- AlOs in #221, osmium antisite on the aluminum site: PBEsol + defect scattering theory (remark: not checked against measurements; spin-orbit coupling would change it; it's magnetic in only some functionals) specific residual resistivity (dilute limit) 6.42 μΩ cm per at.%